Calculated properties

DFT-PBEsol predicts that the Al5P2As2Sb (010) surface in Cm (film thickness 4.0 Å) has a conduction band minimum below the vacuum level of 3.8 eV.